Task: estimate the r2SCAN meta-GGA result for VWSi2 [Cmme].
Answer: magnetic moment per atom 0.00 μB per atom

Q: What does r2SCAN meta-GGA give for orthorhombic YCu₃Ge₂ [Cmcm]?
A: The magnetic moment per atom is 0.00 μB per atom.

Q: What does r2SCAN meta-GGA give for BaOsO3 [P63/mmc]?
A: The magnetic moment per atom is 0.00 μB per atom.

Q: What does r2SCAN meta-GGA give for Mg3NbO5 [I4mm]?
A: The magnetic moment per atom is 0.00 μB per atom.

Q: What does r2SCAN meta-GGA give for cubic Re₄Ge₃ [I-43d]?
A: The magnetic moment per atom is 0.00 μB per atom.

Task: estimate the r2SCAN meta-GGA result for Zr7C2 [R3m].
Answer: magnetic moment per atom 0.00 μB per atom

Task: estimate the r2SCAN+rVV10 result for rhombohedral CaTlInSb₂ [R-3m].
Answer: magnetic moment per atom 0.00 μB per atom

Task: estimate the r2SCAN+rVV10 result for PdH [F-43m].
Answer: magnetic moment per atom 0.00 μB per atom

Task: estimate the GGA-PBEsol result for tetragonal TcMn₄Os₅ [P4/mmm].
Answer: magnetic moment per atom 0.00 μB per atom

Q: What does r2SCAN meta-GGA give for NaCoTaS3 [P3m1]?
A: The magnetic moment per atom is 0.00 μB per atom.

Q: What does r2SCAN meta-GGA give for Sr2Ti2RuN5 [Immm] (remark: the magnetic order is undecided)?
A: The magnetic moment per atom is 0.00 μB per atom.

Q: What does r2SCAN+rVV10 give for monoclinic PtN₂O₇ [Pc]?
A: The magnetic moment per atom is 0.00 μB per atom.

Q: What does r2SCAN meta-GGA give for orthorhombic PbBi₂MgO₈ [Imm2]?
A: The magnetic moment per atom is 0.00 μB per atom.

Q: What does r2SCAN meta-GGA give for SrP2Se6 [P-1]?
A: The magnetic moment per atom is 0.00 μB per atom.

Task: estimate the r2SCAN+rVV10 result for InBS3 [Cm].
Answer: magnetic moment per atom 0.00 μB per atom

Q: What does r2SCAN+rVV10 give for orthorhombic MnRu₂Se₅ [Pmn2₁]?
A: The magnetic moment per atom is 0.00 μB per atom.

Q: What does r2SCAN meta-GGA give for orthorhombic GeTaO₄ [P2₁2₁2₁]?
A: The magnetic moment per atom is 0.00 μB per atom.

Q: What does r2SCAN meta-GGA give for monoclinic Ba₃ScInSb₄ [Cc]?
A: The magnetic moment per atom is 0.00 μB per atom.

Q: What does r2SCAN meta-GGA give for La2Co4Cu5Ag [Cmmm] (remark: the magnetic order is undecided)?
A: The magnetic moment per atom is 0.23 μB per atom.

Q: What does r2SCAN+U give for monoclinic Fe₂₃O₃₂ [Cm]?
A: The magnetic moment per atom is 0.73 μB per atom.

Q: What does r2SCAN+rVV10 give for orthorhombic Ni₂Bi [Pnma]?
A: The magnetic moment per atom is 0.00 μB per atom.

Q: What does r2SCAN meta-GGA give for monoclinic YGa₃O₆ [P2₁/c]?
A: The magnetic moment per atom is 0.00 μB per atom.

Q: What does r2SCAN meta-GGA give for Ta5Ni6Sn6 [Cm]?
A: The magnetic moment per atom is 0.00 μB per atom.

Q: What does r2SCAN meta-GGA give for monoclinic BeMnF₆ [Cc] (remark: the magnetic order is undecided)?
A: The magnetic moment per atom is 0.38 μB per atom.